r2SCAN run on Ge dangling bond (backed by two Ge and one Si) with added H near the interface of SiO2 on relaxed Si0.25Ge0.75(001), 0.5 Å from interface 2 on the Si0.25Ge0.75 side (remark: one site in one model; this method missed its lab check) finished: Ge–H bond length in charge state 0 = 1.524 angstrom, harmonic Ge-H stretch wavenumber, charge state 0 = 2139 1/cm, anharmonic Ge-H stretch wavenumber, charge state 0 = 2074 1/cm, Ge-D stretch frequency in the harmonic approximation, charge state 0 = 1523 1/cm, anharmonic Ge-D LVM wavenumber, q = 0 = 1490 1/cm